First-principles data

Formula & Space group & Functional & Result \\
\hline
Ca4MgSn3 & I4/mcm & DFT (r2SCAN) & interband ε2 (3 eV) 15; interband ε2 (5 eV) 5.9 \\
UPu2HfN4 & P2/m & DFT (r2SCAN) & site moments (U) -0.78 μB \\
ScMgZn2 & Cmcm & DFT (r2SCAN) & colour CIELAB (L*) 77; colour CIELAB (a*) 3; colour CIELAB (b*) 2; colour CIELAB (C*) 3 \\
Zr2PdAu & Pmc21 & DFT (r2SCAN) & magnetisation 0.042 T; spin polarisation at Fermi level 5 % \\
ZnNiGeO4 & P4122 & r2SCAN+U & largest spin moment within a sphere 1.70 μB; best other order less best altermagnet -5.8 meV per magnetic atom \\
Na2ReF6 & P42/mnm & DFT (r2SCAN) & magnetisation 0.28 T \\
C23H27N3O3S & P1 & r2SCAN+rVV10 & energy above hull 168 meV/atom; cohesive energy 4.83 eV/atom; density 1.39 g/cm³ \\
Sr3Ca4Au4 & Immm & DFT (r2SCAN) & daylight through a 10 nm film 47 %; width of hyperbolic range 0.00 eV; mean interband ε2 from 800 to 2500 nm 29 \\
HgZr4S8 & R-3m & r2SCAN+rVV10 & mean electron effective mass 0.92 m_e \\
Ag2RhBr6 & P-31m & r2SCAN+rVV10 & electrons per atom (filled shells, Ag 4d) 9.8; band centre from the Fermi level (filled shells, Ag 4d) -2.72 eV; electrons per atom (filled shells, Rh 4d) 7.8; band centre from the Fermi level (filled shells, Rh 4d) -2.54 eV; electrons per atom (filled shells, Br 4p) 5.3; band centre from the Fermi level (filled shells, Br 4p) -2.76 eV \\
CaCo2B2N & I4/mmm & DFT (r2SCAN) & interband ε2 (3 eV) 14; interband ε2 (5 eV) 4.7 \\
Ba7Cl2F12 & P-6 & DFT (r2SCAN) & mean Bader basin volume (Ba) 23.5 Å³; mean Bader basin volume (Cl) 31.2 Å³; mean Bader basin volume (F) 15.1 Å³ \\